Calculated properties

Within RPBE, Cu diffusion along the (10-11)[1-210] symmetric tilt grain boundary in hcp Ru (remark: the same calculation in r2SCAN missed its lab check) is found to have a segregation energy from its most stable site in bulk Ru (negative if bound) of -0.47 eV.

Within HSE06, a pair made of Zr at the Y position and Al at the Y position in cubic Y2O3 (charge 0, spin 1/2, on the Y site with 6 O at a mean 2.28 Å and the Y site with 6 O at a mean 2.28 Å, about C1 symmetry, nucleus: Y with 6 O at 2.22 to 2.46 Å, 3.79 Å from the atom with the most spin) (remark: hardly checked against measurements for such a metal; the orbital term is left out, and may be large; the isotropic part lacks core polarization) is found to have an isotropic ⁸⁹Y hyperfine coupling a of -44.4 MHz and an axial ⁸⁹Y hyperfine coupling b (A∥ = a + 2b) of -4.24 MHz.